Crystal; Symmetry; Theory; Remark; ΔEf [eV per atom]
Hf2ZnAl3; R-3m; SCAN; doubtful: it includes the strain energy of another functional's geometry; -0.50
monoclinic PRbS2; Cc; optPBE-vdW; -; -0.80